Computed values

CuRuW<sub>2</sub>Nb<sub>4</sub> (space group R-3m, no. 166) | DFT (PBEsol) | N(E) within ~0.2 eV of E<sub>F</sub>: 0.590 states/eV per atom | polycrystalline shear modulus in the Voigt-Reuss-Hill approximation: 83.19 GPa | VRH Young's modulus: 222.8 GPa | C<sub>11</sub>: 346.9 GPa | C<sub>12</sub>: 183.7 GPa | C<sub>13</sub>: 163.1 GPa
Hg3HfSe2Br6 (space group P21/c) | PET-MAD-S 1.6 (machine-learned potential) | E<sub>form</sub>: -1.03 eV atom⁻¹
Zr3SSe2Te3 (space group P3m1) | rev-vdW-DF2 | E<sub>form</sub>: -1.19 eV atom⁻¹
ZrTe<sub>3</sub> (space group P4/mmm, no. 123) | r2SCAN+SOC (remark: doubtful) | N(E) within ~0.2 eV of E<sub>F</sub>: 0.960 states/eV per atom
Y<sub>4</sub>SbTe<sub>3</sub>S (space group Cm, no. 8) | SevenNet-l3i5 (machine-learned potential) | average volume per atom: 30.9 Å³/atom
ZrNiGe4 (space group P4/mmm), +2% biaxial strain in the (001) plane, other dimensions held | r2SCAN meta-GGA | N(E) within ~0.2 eV of E<sub>F</sub>: 0.431 states/eV per atom | ΔE vs. the undeformed cell: 9.075 meV/atom | average in-plane stress (σ<sub>xx</sub> + σ<sub>yy</sub>)/2 (tensile > 0): 4.143 GPa
SnZnY (space group P6<sub>3</sub>/mmc, no. 194) | r2SCAN meta-GGA | average volume per atom: 23.2 Å³/atom
GaHgMn<sub>4</sub>C<sub>2</sub> (space group P-6m2, no. 187), ferromagnetic order | AM05 | net magnetic moment μ: 0.97 μ_B/atom
HgCa<sub>2</sub>O<sub>3</sub> (space group P-3m1, no. 164) | MACE-MPA-0 (machine-learned potential) (remark: doubtful: the cell is unstable against strain in DFT) | C<sub>11</sub>: 165.1 GPa | C<sub>12</sub>: 93.43 GPa | C<sub>13</sub>: 73.47 GPa | C<sub>33</sub>: 180.5 GPa | C<sub>44</sub>: -39.75 GPa
Rb<sub>2</sub>AsSnH (space group P2<sub>1</sub>/m, no. 11) | r2SCAN meta-GGA | average volume per atom: 31.8 Å³/atom
V2InO6 (space group C2/m), +2.25% biaxial strain in the (001) plane | r2SCAN meta-GGA | N(E) within ~0.2 eV of E<sub>F</sub>: 0.281 states/eV per atom | spin polarization near the Fermi level: 100 % | maximum spin magnetic moment on a single atom: 0.554 μ_B | ΔE vs. the undeformed cell: 10.79 meV/atom | average in-plane stress (σ<sub>xx</sub> + σ<sub>yy</sub>)/2 (tensile > 0): 6.670 GPa
Ti<sub>2</sub>N<sub>2</sub>Te (space group P-3m1, no. 164) | MACE-MPA-0 (machine-learned potential) | E<sub>form</sub>: -1.25 eV atom⁻¹
VHfSeTe<sub>3</sub> (space group Pm, no. 6) | r2SCAN+SOC | net magnetic moment μ: 0.25 μ_B/atom
Cr<sub>2</sub>Ti<sub>2</sub>C<sub>3</sub>N (space group R-3m, no. 166) | r2SCAN+rVV10 | N(E) within ~0.2 eV of E<sub>F</sub>: 0.437 states/eV per atom
15R-ZnS | LAK | calculated E<sub>gap</sub>: 3.14 eV [experiment: ZnS (phase not stated): band gap 3.6 eV (300 K)]
Ti<sub>2</sub>Hf<sub>2</sub>CaSr<sub>2</sub>BaO<sub>12</sub> (space group R3m, no. 160) | r2SCAN meta-GGA | ρ: 6.345 g/cc | ⟨d<sub>NN</sub>⟩: 2.108 angstrom | a-axis lattice constant: 5.676 angstrom | c: 28.07 angstrom | mean bond length between the Hf site and its 6 nearest neighbours: 2.053 angstrom
Tl4MnSnF12 (space group R-3m), at 6 GPa | DFT (PBEsol) | a-axis lattice constant: 5.709 angstrom | c: 27.84 angstrom | ρ: 7.730 g/cc | ⟨d<sub>NN</sub>⟩: 2.099 angstrom | minimum distance from F to its nearest neighbors: 1.815 angstrom | first-shell F bond distance (max.): 1.973 angstrom
Sn<sub>2</sub>Ag<sub>2</sub>Sr (space group P4/nmm, no. 129) | DFT (PBEsol) | bulk elastic modulus: 61 GPa
NiCoVSi<sub>3</sub> (space group R3m, no. 160), +1.5% strain applied along the [1-100] axis | HSE06 hybrid DFT | threshold energy for strong absorption (10 per micrometer): 1.525 eV | 589 nm reflectivity: 53.15 % | refractive index at 589 nm: 4.858 | 589 nm extinction coefficient: 2.676 | refractive index at 193 nm: 1.958 | 193 nm extinction coefficient: 2.659
NiPtBa<sub>2</sub>Sb<sub>2</sub> (space group P-6m2, no. 187) | rev-vdW-DF2 | net magnetic moment μ: 0.03 μ_B/atom
CdHg<sub>2</sub>SeTe<sub>2</sub> (space group P3m1, no. 156), lattice fixed to that of Hg<sub>2</sub>ZnSeTe<sub>2</sub> | HSE06 hybrid DFT | calculated E<sub>gap</sub>: 0.28 eV
Mo<sub>3</sub>WS<sub>6</sub>Se<sub>2</sub> (space group Imm2, no. 44), applied [001]–[100] shear of +5.4% | r2SCAN+D3(BJ) | calculated direct band gap: 1.164 eV
Ga<sub>5</sub>In<sub>3</sub>P<sub>7</sub>Sb (space group Pm, no. 6) | HSE06 hybrid DFT | calculated direct band gap: 0.330 eV
SnSi<sub>5</sub> (space group C222, no. 21) | r2SCAN meta-GGA | E<sub>form</sub>: 0.09 eV atom⁻¹